vdW-DF3-opt2 gives α-copper(I) azide a theoretical least direct gap of 1.14 eV. Experimentally, CuN3 (I41/a) has a band gap of 4.17 eV.
SCAN gives chalcopyrite lithium gallium telluride a theoretical least direct gap of 2.04 eV. In the lab, it shows a band gap of 2.31 eV (chalcopyrite).